Simulation summary

1. Pd8PI in P-4, +1% uniaxial strain along [110]: DFT (PBEsol) near-Fermi-level density of states (DOS, window half-width ≈ 0.2 eV) 0.479 states/eV per atom